Computed values

At the PBE level, Ba3SrIn4O10 (P1) shows an average distance from Sr to its 7 nearest neighbors of 2.675 Å.